First-principles data

diamond cubic silicon, Clᵢ-S_{Si}, net spin moment: 0 μB for charge +1, 1 μB for charge 0 | HISS (remark: it has rearranged away from the named sites; from an extrapolated curve; such values missed their lab check) | ΔE_rel at q = 0, initial geometry q = +1: 0.34 eV
carbon (C) (space group Fd3̄m), Sb_{C} center, net spin moment: 0 μB for charge +1, 1 μB for charge 0 | HSE06 (remark: such values missed their lab check) | ΔE_rel at q = +1, initial geometry q = 0: 0.23 eV | Huang–Rhys factor in charge state +1, starting from the geometry of charge state 0: 5.9 | effective mode energy in charge state +1, one-dimensional +1/0 configuration coordinate: 39 meV | ΔE_rel at q = 0, initial geometry q = +1: 0.10 eV | Huang–Rhys factor in charge state 0, starting from the geometry of charge state +1: 3.1 | effective mode energy in charge state 0, one-dimensional +1/0 configuration coordinate: 31 meV
monoclinic hafnium oxide (space group P2₁/c), Tiᵢ center, net spin moment: 0 μB for charge 0, 1 μB for charge -1 | HSE06 (remark: the spin is unsure; a lower electronic state was found; such values missed their lab check) | ΔE_rel at q = 0, initial geometry q = -1: 0.83 eV | Huang–Rhys factor in charge state 0, starting from the geometry of charge state -1: 40 | effective mode energy in charge state 0, one-dimensional 0/-1 configuration coordinate: 15 meV | effective mode energy in charge state -1, one-dimensional 0/-1 configuration coordinate: 22 meV
α-alumina, Cᵢ center, spin magnetic moments of 0 and 1 μB in charge states +4 and +3, respectively, metastable in charge state +4 | HISS (remark: the same atoms are lower as another defect; an unsure charge correction; such values missed their lab check) | ΔE_rel at q = +4, initial geometry q = +3: 2.28 eV | Huang–Rhys factor in charge state +4, starting from the geometry of charge state +3: 30 | effective mode energy in charge state +4, one-dimensional +4/+3 configuration coordinate: 72 meV | ΔE_rel at q = +3, initial geometry q = +4: 2.43 eV | Huang–Rhys factor in charge state +3, starting from the geometry of charge state +4: 29 | effective mode energy in charge state +3, one-dimensional +4/+3 configuration coordinate: 81 meV
β-gallium oxide (space group C2/m), As_{O} center, O sublattice position coordinated by 3 Ga atoms, mean separation 1.91 Å, total spin magnetization 0 μB (charge state +3), 1 μB (charge state +2), metastable state of the +3 defect | r2SCAN (remark: it has rearranged away from the named sites; one charge is never the lowest (negative U); such values missed their lab check) | ΔE_rel at q = +3, initial geometry q = +2: 1.71 eV | Huang–Rhys factor in charge state +3, starting from the geometry of charge state +2: 37 | effective mode energy in charge state +3, one-dimensional +3/+2 configuration coordinate: 42 meV | effective mode energy in charge state +2, one-dimensional +3/+2 configuration coordinate: 27 meV
zincite (zinc oxide), Ag_{Zn} center, net spin moment: 1 μB for charge 0, 0 μB for charge -1 | HSE06 (remark: such values missed their lab check) | ΔE_rel at q = 0, initial geometry q = -1: 0.68 eV | Huang–Rhys factor in charge state 0, starting from the geometry of charge state -1: 16 | effective mode energy in charge state 0, one-dimensional 0/-1 configuration coordinate: 37 meV | ΔE_rel at q = -1, initial geometry q = 0: 0.79 eV | Huang–Rhys factor in charge state -1, starting from the geometry of charge state 0: 20 | effective mode energy in charge state -1, one-dimensional 0/-1 configuration coordinate: 35 meV
IGZO (InGaZnO₄) (space group P2/m), Se_{O} center, cation-ordered structure, O site coordinated by 1 Ga + 3 In, average distance 2.15 Å, total magnetic moment 1 μB for q = +3 and 0 μB for q = +2, metastable configuration for q = +2 | r2SCAN (remark: it has rearranged away from the named sites; one charge is never the lowest (negative U); an unsure charge correction; one charge would lose its carrier to a band; such values missed their lab check) | ΔE_rel at q = +2, initial geometry q = +3: 1.52 eV
sinoite (disilicon dinitride oxide), V_{N} center, net spin moment: 0 μB for charge +1, 1 μB for charge 0 | r2SCAN (remark: the same atoms are lower as another defect; such values missed their lab check) | ΔE_rel at q = +1, initial geometry q = 0: 1.27 eV | Huang–Rhys factor in charge state +1, starting from the geometry of charge state 0: 37 | effective mode energy in charge state +1, one-dimensional +1/0 configuration coordinate: 29 meV | ΔE_rel at q = 0, initial geometry q = +1: 1.44 eV | Huang–Rhys factor in charge state 0, starting from the geometry of charge state +1: 37 | effective mode energy in charge state 0, one-dimensional +1/0 configuration coordinate: 34 meV
beta-silicon nitride, Cr_{Si} center, net spin moment: 3 μB for charge -1, 4 μB for charge -2 | DD-r2SCAN (remark: such values missed their lab check) | ΔE_rel at q = -1, initial geometry q = -2: 0.83 eV | Huang–Rhys factor in charge state -1, starting from the geometry of charge state -2: 12 | effective mode energy in charge state -1, one-dimensional -1/-2 configuration coordinate: 60 meV | ΔE_rel at q = -2, initial geometry q = -1: 0.80 eV | Huang–Rhys factor in charge state -2, starting from the geometry of charge state -1: 12 | effective mode energy in charge state -2, one-dimensional -1/-2 configuration coordinate: 57 meV
wurtzite GaN (space group P63mc), B on Ga's site next to a vacancy of Ga, net spin 1 μB at charge +2 and 0 μB at charge +1, in a metastable form at charge +1 | DD-r2SCAN (remark: the same atoms are lower as another defect; the spin is unsure; may be a broken-symmetry spin state; such values missed their lab check) | ΔE_rel at q = +2, initial geometry q = +1: 0.68 eV | Huang–Rhys factor in charge state +2, starting from the geometry of charge state +1: 17 | effective mode energy in charge state +2, one-dimensional +2/+1 configuration coordinate: 34 meV | ΔE_rel at q = +1, initial geometry q = +2: 0.66 eV | Huang–Rhys factor in charge state +1, starting from the geometry of charge state +2: 17 | effective mode energy in charge state +1, one-dimensional +2/+1 configuration coordinate: 34 meV
zinc-blende SiGe, Geᵢ center, ordered alloy, total magnetic moment 0 μB for q = +2 and 1 μB for q = +1 | r2SCAN (remark: one charge is never the lowest (negative U); such values missed their lab check) | ΔE_rel at q = +2, initial geometry q = +1: 0.07 eV | Huang–Rhys factor in charge state +2, starting from the geometry of charge state +1: 4.5 | effective mode energy in charge state +2, one-dimensional +2/+1 configuration coordinate: 16 meV | ΔE_rel at q = +1, initial geometry q = +2: 0.03 eV | Huang–Rhys factor in charge state +1, starting from the geometry of charge state +2: 2.5 | effective mode energy in charge state +1, one-dimensional +2/+1 configuration coordinate: 14 meV
4H-silicon carbide, Pd_{Si} center, at the h site of Si, total magnetic moment 3 μ_B for q = -1 and 2 μ_B for q = -2 | DD-r2SCAN (remark: such values missed their lab check) | ΔE_rel at q = -1, initial geometry q = -2: 0.26 eV | Huang–Rhys factor in charge state -1, starting from the geometry of charge state -2: 3.7 | effective mode energy in charge state -1, one-dimensional -1/-2 configuration coordinate: 59 meV | ΔE_rel at q = -2, initial geometry q = -1: 0.27 eV | Huang–Rhys factor in charge state -2, starting from the geometry of charge state -1: 3.7 | effective mode energy in charge state -2, one-dimensional -1/-2 configuration coordinate: 60 meV
α-quartz silica, Nᵢ center, spin magnetic moments of 0 and 1 μB in charge states -1 and -2, respectively, metastable in charge state -1 | HSE06 (remark: a lower electronic state was found; one charge is never the lowest (negative U); from an extrapolated curve; such values missed their lab check) | ΔE_rel at q = -2, initial geometry q = -1: 5.30 eV
monoclinic zirconia, Co_{Zr} center, net spin moment: 4 μB for charge -1, 3 μB for charge -2 | r2SCAN (remark: such values missed their lab check) | ΔE_rel at q = -1, initial geometry q = -2: 0.79 eV | Huang–Rhys factor in charge state -1, starting from the geometry of charge state -2: 16 | effective mode energy in charge state -1, one-dimensional -1/-2 configuration coordinate: 42 meV | ΔE_rel at q = -2, initial geometry q = -1: 0.84 eV | Huang–Rhys factor in charge state -2, starting from the geometry of charge state -1: 17 | effective mode energy in charge state -2, one-dimensional -1/-2 configuration coordinate: 41 meV
ZB indium phosphide, V_{In} center, spin magnetic moments of 1 and 2 μB in charge states 0 and -1, respectively, metastable in charge state 0 | DD-r2SCAN (remark: the same atoms are lower as another defect; may be a broken-symmetry spin state; the spin is unsure; from an extrapolated curve; such values missed their lab check) | ΔE_rel at q = 0, initial geometry q = -1: 0.32 eV | Huang–Rhys factor in charge state 0, starting from the geometry of charge state -1: 27
HfZrO4 (space group Pc), W on Hf's site, net spin 1 μB at charge -5 and 0 μB at charge -6 | DD-r2SCAN (remark: one charge is never the lowest (negative U); the same atoms are lower as another defect; a lower electronic state was found; an unsure charge correction; such values missed their lab check) | ΔE_rel at q = -5, initial geometry q = -6: 1.07 eV | Huang–Rhys factor in charge state -5, starting from the geometry of charge state -6: 47 | effective mode energy in charge state -5, one-dimensional -5/-6 configuration coordinate: 18 meV | ΔE_rel at q = -6, initial geometry q = -5: 1.16 eV | Huang–Rhys factor in charge state -6, starting from the geometry of charge state -5: 36 | effective mode energy in charge state -6, one-dimensional -5/-6 configuration coordinate: 26 meV